Computed values

At the r2SCAN level, Bi-doped 3C-SiC (F-43m, 4.5×10²⁰ cm⁻³, 0.926% of C sites substituted) (periodic array of neutral dopants, at the undoped r2SCAN lattice, no spin-orbit coupling) (remark: not checked against measurements; the valence band edge is ill-defined) shows a calculated mean energy of the in-gap impurity band above the valence band maximum of 0.19 eV, a calculated offset from the valence band maximum to the bottom of the in-gap dopant band of 0.10 eV, a calculated upper limit of the impurity-induced band of gap states above the valence band maximum (VBM) of 0.29 eV, a fractional occupation of the impurity band in the band gap of 100 %, an in-gap IB weight on Bi of 24 % and a degree of localisation of the in-gap impurity band on the atoms neighbouring Bi of 12 %. At the PBEsol level, the band of the rock of SiH2 bonded to two Ge (one mode per cell) at the reacting site after the step SiH2(g) → SiH2* (at neighbouring atoms of two dimers in one row (bare Ge and bare Ge)) on bare Si(001)-2×1 (2.4 nm² cell) (remark: not checked against measurements; the product may have lower forms) shows an absolute IR intensity A per cell (E-field perpendicular to the surface) of 0.5 km/mol. According to HSE06-D3(BJ)//r²SCAN+rVV10, the reaction N-H* + ZrCl4 → N-ZrCl3* + HCl on amorphous Si3N4 surface with 4.3 NH2 nm⁻² and 4.3 NH nm⁻² (1.16 nm² cell) (remark: not checked against measurements; its edge-sharing tetrahedra may be unusually reactive; one patch of a glass that a learned potential made; the slab has a lower form) has a final-state energy with products adsorbed, relative to reactants at infinite separation of -1.22 eV, an energy of the separated products relative to the separated reactants of -0.75 eV and a gaseous product desorption energy of 0.47 eV. At the r²SCAN+rVV10 level, α-cristobalite SiO2(101) with 4.9 F per nm², after adsorbing 2.5 HF per nm² (1.63 nm² cell) (remark: a rebuilt layer, which a real surface needn't reach; from a provisional projection) shows a bond-averaged H-O ICOHP for added H atoms with O coordination number 1 of -9.53 eV and a ⟨ICOBI⟩(H–O), added H, CN_O = 1 of 0.77. At the r²SCAN-D4//ωB97X-D3(BJ) level, the gas-phase dissociation Ru(PhEt)(C4H6) → Ru(PhEt) + 1,3-C4H6 (PhEt: ethylbenzene, ligand: butadiene) (remark: not checked against measurements) shows a bond dissociation energy at 0 K of 3.69 eV. According to r²SCAN ΔSCF on r²SCAN+rVV10 geometries, an F atom (in F3S; bonded to S; one of 3 alike) of reacted SF6 (split into F3S (on Ni) and 3 × F (on Al)) on clean NiAl(110) (coverage 1.08 per nm²) (remark: its lab check passed, but had no case like this; other products may be lower) has a F 1s BE (vs. E_F, one-point calibration to experiment) of 686.30 eV. According to r2SCAN, O solute at a Σ17 [001](410) symmetric tilt GB in fcc Cu (most stable site, one solute atom per 0.79 nm²) has a closest O-Cu separation at the solute atom of 1.95 Å, a Bader charge of the O solute of -1.16 e and a V_Vor(O solute) of 8.8 Å³. At the r²SCAN+rVV10 level, a short-circuited metal-insulator-metal stack of hexagonal wurtzite Al0.67Sc0.33N(0001) with SrO-terminated SrIrO3(001) on both sides (8 cation planes thick, ordered alloy with zigzag chains of the rarer cation, cubic perovskite SrIrO3 strained to fit the film, single domain, polarity named as it started) (remark: not checked against measurements) shows a mean out-of-plane polar shift between the cation and anion sublattices in the bulk of 0.50 Å. According to r²SCAN+rVV10//rev-vdW-DF2, the elementary step Ta(CH3)I4(ads) + H(ads) → TaI4(ads) + CH4(ads) on the Al-terminated (110) surface of Al3Ta (remark: the same calculation in rev-vdW-DF2 missed its lab check) has an activation barrier from reactants adsorbed at infinite separation of 0.94 eV. At the r²SCAN+rVV10//rev-vdW-DF2 level, the reaction SiClOH* → OH* + SiCl* on Mo/Si-terminated tetragonal MoSi2(110) (remark: the same calculation in rev-vdW-DF2 missed its lab check) shows an activation barrier relative to the adsorbed reactant of 0.88 eV. At the PBEsol + Kubo-Greenwood level, germanium atoms randomly occupying silicon lattice sites in CoSi2 (Fm-3m, #225) (5.8 per 100 lattice sites, or 9% of the Si sites, atoms at rest, averaged over directions) (remark: not checked against measurements; the extrapolation to zero broadening is over 20% unsure; may be somewhat high, as the method gives the perfect crystal a resistivity too) shows a residual (zero-temperature) resistivity of 1.5 μΩ·cm and a residual resistivity per unit defect concentration of 0.26 μΩ cm per % of sites. According to LAK on r²SCAN geometries, an In atom (bonded to 6 O; 3.96 Å from the defect) at an O vacancy (charge 0; the missing O was bonded to 2 In and 2 Zn; nearest metals Zn at 1.6 Å, In at 2.0 Å, Zn at 2.1 Å, In at 2.3 Å and Zn at 3.4 Å) in amorphous In-Zn-O with In:Zn = 1:1 (remark: such values missed their lab check, which had only other elements; a learned potential made the glass; it may ionize in a larger cell) has an indium-115 quadrupolar coupling C_Q of -152 MHz.